First-principles data

1. Ba3HfTi2O9 [P4mm], -3% uniaxial strain along [001], other dimensions held: DFT (PBE) conduction-band effective mass 0.67 mₑ
2. trigonal ordered InSe0.5S0.5 [P3m1, #156]: PBE+D3(BJ) conduction-band effective mass 0.11 mₑ